Relaxed structures from a DFT study of a neutral N atom on P's site in H-covered GaP(001)-2×2

They can include metastable forms and reference structures, such as a clean host or a free molecule. Learned potentials proposed many of the starting structures, and made any amorphous part.

A slab (Ga56H16NP63), relaxed in r2SCAN+rVV10 with the first 28 atoms held:
136
Lattice="10.8736 0 0 0 10.8736 0 0 0 32.5" pbc="T T F"
H 0.59 0.59 6
H 6.027 0.59 6
H 2.128 2.128 6
H 7.565 2.128 6
H 4.846 4.846 6
H 10.283 4.846 6
H 0.59 6.027 6
H 6.027 6.027 6
H 2.128 7.565 6
H 7.565 7.565 6
H 4.846 10.283 6
H 10.283 10.283 6
P 1.359 1.359 6.929
P 6.796 1.359 6.929
P 4.078 4.078 6.929
P 9.514 4.078 6.929
P 1.359 6.796 6.929
P 6.796 6.796 6.929
P 4.078 9.514 6.929
P 9.514 9.514 6.929
Ga 2.718 0 8.288
Ga 8.155 0 8.288
Ga 0 2.718 8.288
Ga 5.437 2.718 8.288
Ga 2.718 5.437 8.288
Ga 8.155 5.437 8.288
Ga 0 8.155 8.288
Ga 5.437 8.155 8.288
P 4.065 1.393 9.647
P 9.511 1.391 9.647
P 1.389 4.069 9.645
P 6.828 4.074 9.647
P 4.07 6.832 9.645
P 9.506 6.826 9.645
P 1.395 9.507 9.645
P 6.829 9.502 9.647
Ga 0.04 0.03 10.983
Ga 5.467 0.03 10.977
Ga 2.763 2.773 11.035
Ga 8.209 2.773 11.029
Ga 0.024 5.461 10.981
Ga 5.467 5.477 10.983
Ga 2.779 8.216 11.034
Ga 8.209 8.2 11.035
P 6.83 1.393 12.345
P 1.393 6.83 12.34
P 1.393 1.393 12.376
P 4.126 4.13 12.362
P 9.559 4.122 12.383
P 6.83 6.83 12.376
P 4.134 9.571 12.383
P 9.567 9.563 12.362
Ga 8.201 0.037 13.707
Ga 2.787 0.056 13.746
Ga 0.014 2.744 13.746
Ga 5.473 2.763 13.707
Ga 2.757 5.48 13.704
Ga 8.181 5.451 13.746
Ga 0.043 8.193 13.704
Ga 5.493 8.223 13.746
P 4.168 1.417 15.115
P 9.501 1.388 15.114
P 1.411 4.103 15.055
P 6.825 4.064 15.113
P 4.13 6.831 15.057
P 9.539 6.848 15.057
P 1.394 9.567 15.055
P 6.853 9.606 15.114
Ga 0.034 0.037 16.429
Ga 2.767 2.764 16.435
Ga 0.013 5.449 16.365
Ga 5.475 5.469 16.429
Ga 2.788 8.225 16.371
Ga 8.199 8.206 16.435
Ga 5.655 0.217 16.542
Ga 8.02 2.584 16.546
N 6.837 1.4 17.709
P 9.5 4.063 17.692
P 1.399 6.836 17.686
P 4.176 9.613 17.692
P 1.399 1.4 17.792
P 4.172 4.067 17.794
P 6.836 6.836 17.792
P 9.504 9.609 17.794
Ga 7.997 0.245 18.918
Ga 5.677 2.556 18.918
Ga 2.803 0.004 19.09
Ga 10.871 2.797 19.09
Ga 8.24 5.441 19.09
Ga 2.746 5.497 19.08
Ga 0.055 8.177 19.08
Ga 5.434 8.234 19.09
P 4.236 1.342 20.383
P 9.438 1.459 20.383
P 6.894 4.005 20.369
P 1.351 4.175 20.423
P 9.615 6.785 20.437
P 4.059 6.89 20.438
P 1.45 9.5 20.423
P 6.781 9.669 20.369
Ga 0.006 0.039 21.578
Ga 2.795 2.762 21.579
Ga 5.483 5.435 21.576
Ga 8.192 8.24 21.577
Ga 5.488 0.031 21.926
Ga 8.187 2.771 21.927
Ga 0.057 5.473 21.936
Ga 2.744 8.202 21.937
P 6.837 6.837 22.847
P 1.4 1.401 22.851
P 4.125 4.114 22.901
P 9.55 9.561 22.901
P 6.837 1.401 23.363
P 9.556 4.12 23.353
P 1.4 6.837 23.374
P 4.119 9.555 23.353
Ga 8.128 5.71 24.449
Ga 5.546 7.965 24.449
Ga 2.681 0.259 24.452
Ga 0.12 2.542 24.451
Ga 5.263 2.821 24.482
Ga 2.983 5.41 24.479
Ga 10.692 8.265 24.479
Ga 8.411 10.854 24.482
P 2.034 3.483 25.582
P 6.212 4.756 25.578
P 7.462 8.919 25.578
P 0.767 10.192 25.583
P 10.082 0.895 25.885
P 3.593 1.907 25.886
P 4.644 6.323 25.892
P 9.03 7.352 25.891
H 1.688 3.807 26.914
H 6.572 4.438 26.908
H 7.102 9.237 26.908
H 1.115 9.867 26.915

A slab (Ga56H16NP63), relaxed in r2SCAN+rVV10 with the first 28 atoms held:
136
Lattice="10.8736 0 0 0 10.8736 0 0 0 32.5" pbc="T T F"
H 0.59 0.59 6
H 6.027 0.59 6
H 2.128 2.128 6
H 7.565 2.128 6
H 4.846 4.846 6
H 10.283 4.846 6
H 0.59 6.027 6
H 6.027 6.027 6
H 2.128 7.565 6
H 7.565 7.565 6
H 4.846 10.283 6
H 10.283 10.283 6
P 1.359 1.359 6.929
P 6.796 1.359 6.929
P 4.078 4.078 6.929
P 9.514 4.078 6.929
P 1.359 6.796 6.929
P 6.796 6.796 6.929
P 4.078 9.514 6.929
P 9.514 9.514 6.929
Ga 2.718 0 8.288
Ga 8.155 0 8.288
Ga 0 2.718 8.288
Ga 5.437 2.718 8.288
Ga 2.718 5.437 8.288
Ga 8.155 5.437 8.288
Ga 0 8.155 8.288
Ga 5.437 8.155 8.288
P 4.073 1.394 9.641
P 9.505 1.394 9.637
P 6.831 4.068 9.637
P 4.066 6.832 9.637
P 9.504 6.825 9.64
P 1.393 9.504 9.634
P 1.391 4.073 9.669
P 6.826 9.51 9.67
Ga 0.029 0.025 10.955
Ga 5.468 0.063 11.005
Ga 2.808 2.78 11.043
Ga 8.216 2.773 11.026
Ga 5.461 5.468 10.959
Ga 10.868 5.463 11.004
Ga 2.773 8.216 11.022
Ga 8.207 8.179 11.044
P 1.395 1.396 12.311
P 1.389 6.829 12.332
P 9.561 9.563 12.346
P 6.831 1.454 12.388
P 4.186 4.131 12.399
P 9.507 4.127 12.42
P 6.828 6.77 12.365
P 4.13 9.569 12.367
Ga 8.199 0.049 13.683
Ga 2.77 0.082 13.685
Ga 0.046 2.743 13.681
Ga 2.765 5.479 13.68
Ga 0.012 8.174 13.685
Ga 5.489 8.177 13.68
Ga 5.646 2.938 13.852
Ga 8.01 5.319 13.851
P 9.507 1.449 15.032
P 4.157 1.472 15.026
P 1.414 4.104 15.027
N 6.829 4.128 15.024
P 4.181 6.774 15.027
P 9.483 6.799 15.026
P 6.851 9.541 15.028
P 1.389 9.567 15.023
Ga 8.022 2.938 16.173
Ga 5.65 5.304 16.227
Ga 5.473 0.047 16.335
Ga 0.032 5.478 16.334
Ga 2.784 8.177 16.333
Ga 0.014 0.064 16.399
Ga 2.767 2.76 16.414
Ga 8.201 8.194 16.414
P 6.833 1.461 17.609
P 9.494 4.123 17.613
P 4.183 4.118 17.71
P 1.401 6.838 17.66
P 6.838 6.775 17.706
P 4.118 9.555 17.665
P 1.395 1.4 17.763
P 9.556 9.561 17.768
Ga 8.162 0.121 19.026
Ga 10.837 2.793 19.026
Ga 2.765 5.518 19.024
Ga 5.44 8.191 19.025
Ga 2.793 0.004 19.069
Ga 5.509 2.717 19.065
Ga 8.238 5.449 19.066
Ga 0.081 8.161 19.069
P 4.173 1.341 20.425
P 9.49 1.466 20.423
P 6.893 4.064 20.414
P 1.344 4.176 20.359
P 9.615 6.783 20.425
P 4.064 6.892 20.421
P 1.455 9.501 20.421
P 6.781 9.612 20.36
Ga 0.039 0.043 21.609
Ga 2.74 2.768 21.591
Ga 5.483 5.473 21.612
Ga 8.189 8.217 21.592
Ga 5.49 0.017 21.91
Ga 8.183 2.774 21.932
Ga 0.065 5.466 21.91
Ga 2.753 8.204 21.929
P 1.395 1.408 22.896
P 4.106 4.12 22.89
P 6.836 6.851 22.889
P 9.549 9.561 22.896
P 6.834 1.393 23.352
P 9.563 4.123 23.353
P 1.402 6.834 23.358
P 4.122 9.555 23.359
Ga 2.693 0.264 24.472
Ga 0.106 2.544 24.482
Ga 5.252 2.821 24.464
Ga 2.978 5.41 24.48
Ga 8.135 5.705 24.464
Ga 5.546 7.978 24.481
Ga 10.693 8.263 24.472
Ga 8.412 10.85 24.482
P 2.034 3.484 25.597
P 6.208 4.748 25.573
P 7.472 8.921 25.597
P 0.766 10.19 25.586
P 10.071 0.885 25.902
P 3.604 1.915 25.898
P 4.641 6.316 25.898
P 9.042 7.352 25.898
H 1.703 3.818 26.93
H 6.549 4.407 26.903
H 7.139 9.253 26.93
H 1.104 9.852 26.917

A slab (Ga56H16NP63), relaxed in r2SCAN+rVV10 with the first 28 atoms held:
136
Lattice="10.8736 0 0 0 10.8736 0 0 0 32.5" pbc="T T F"
H 0.59 0.59 6
H 6.027 0.59 6
H 2.128 2.128 6
H 7.565 2.128 6
H 4.846 4.846 6
H 10.283 4.846 6
H 0.59 6.027 6
H 6.027 6.027 6
H 2.128 7.565 6
H 7.565 7.565 6
H 4.846 10.283 6
H 10.283 10.283 6
P 1.359 1.359 6.929
P 6.796 1.359 6.929
P 4.078 4.078 6.929
P 9.514 4.078 6.929
P 1.359 6.796 6.929
P 6.796 6.796 6.929
P 4.078 9.514 6.929
P 9.514 9.514 6.929
Ga 2.718 0 8.288
Ga 8.155 0 8.288
Ga 0 2.718 8.288
Ga 5.437 2.718 8.288
Ga 2.718 5.437 8.288
Ga 8.155 5.437 8.288
Ga 0 8.155 8.288
Ga 5.437 8.155 8.288
P 9.504 1.393 9.634
P 1.393 4.074 9.641
P 6.832 4.066 9.637
P 4.068 6.831 9.638
P 1.394 9.505 9.637
P 6.825 9.505 9.64
P 4.073 1.391 9.669
P 9.51 6.826 9.67
Ga 0.025 0.029 10.955
Ga 2.78 2.809 11.043
Ga 8.216 2.774 11.022
Ga 0.062 5.468 11.005
Ga 5.468 5.46 10.959
Ga 2.773 8.216 11.026
Ga 8.179 8.207 11.044
Ga 5.463 10.868 11.003
P 1.396 1.395 12.311
P 6.829 1.389 12.332
P 9.563 9.561 12.346
P 9.569 4.13 12.367
P 4.131 4.186 12.398
P 1.454 6.831 12.388
P 6.77 6.828 12.365
P 4.128 9.507 12.42
Ga 2.744 0.047 13.682
Ga 8.174 0.013 13.685
Ga 0.081 2.769 13.685
Ga 5.478 2.765 13.68
Ga 8.177 5.49 13.681
Ga 0.048 8.199 13.683
Ga 2.938 5.646 13.852
Ga 5.319 8.01 13.851
P 4.103 1.414 15.029
P 9.567 1.388 15.025
P 1.472 4.158 15.024
P 6.774 4.181 15.025
N 4.128 6.829 15.024
P 9.541 6.852 15.03
P 1.449 9.507 15.03
P 6.798 9.484 15.024
Ga 5.305 5.648 16.226
Ga 2.938 8.022 16.173
Ga 5.48 0.031 16.335
Ga 8.175 2.785 16.333
Ga 0.048 5.472 16.335
Ga 0.066 0.013 16.399
Ga 2.758 2.769 16.414
Ga 8.192 8.203 16.414
P 1.462 6.833 17.609
P 4.123 9.494 17.613
P 6.838 1.401 17.66
P 9.555 4.118 17.665
P 4.118 4.183 17.71
P 6.774 6.839 17.706
P 1.4 1.395 17.764
P 9.562 9.557 17.768
Ga 5.513 2.759 19.024
Ga 8.196 5.445 19.025
Ga 0.115 8.156 19.026
Ga 2.798 10.843 19.026
Ga 8.167 0.086 19.07
Ga 10.872 2.788 19.07
Ga 2.723 5.514 19.066
Ga 5.444 8.232 19.066
P 4.179 1.341 20.373
P 9.498 1.459 20.437
P 6.889 4.068 20.407
P 1.345 4.17 20.411
P 9.615 6.777 20.374
P 4.06 6.896 20.429
P 1.463 9.494 20.409
P 6.786 9.612 20.411
Ga 0.051 0.032 21.61
Ga 2.761 2.748 21.592
Ga 5.481 5.475 21.613
Ga 8.209 8.196 21.592
Ga 5.487 0.044 21.91
Ga 8.183 2.774 21.93
Ga 0.039 5.469 21.911
Ga 2.752 8.204 21.932
P 1.408 1.396 22.896
P 4.12 4.105 22.89
P 6.85 6.837 22.89
P 9.561 9.548 22.897
P 6.834 1.402 23.358
P 9.555 4.123 23.359
P 1.393 6.834 23.353
P 4.122 9.564 23.353
Ga 2.696 0.26 24.483
Ga 0.11 2.541 24.472
Ga 5.258 2.825 24.481
Ga 2.973 5.404 24.464
Ga 8.131 5.699 24.481
Ga 5.552 7.983 24.465
Ga 10.697 8.259 24.483
Ga 8.415 10.845 24.472
P 2.034 3.484 25.592
P 6.2 4.757 25.588
P 7.472 8.922 25.592
P 0.767 10.189 25.594
P 10.07 0.886 25.893
P 3.603 1.917 25.906
P 4.629 6.327 25.88
P 9.04 7.354 25.906
H 1.696 3.825 26.922
H 6.528 4.428 26.924
H 7.133 9.26 26.922
H 1.098 9.858 26.928
